According to PET-OMAD-S (machine-learned potential), W4TiTa3 in P4/mmm has a formation energy of 0.0 eV per atom.
According to PET-OMAD-S (machine-learned potential), HgCs2GeSe4 in I-42m (-3.6% [110] uniaxial strain) has a volume of 31 Å³ per atom.
At the DFT (PBEsol) level, L12 Zn3Nb in Pm-3m shows an electron-phonon coupling constant λ of 0.174 and an electrons' mean free path at 300 K of 14.45 nm.
At the r2SCAN meta-GGA level, SnHf3O8 in I-42m (biaxially strained by +3.6% in the (001) plane) shows a volume of 12 Å³ per atom.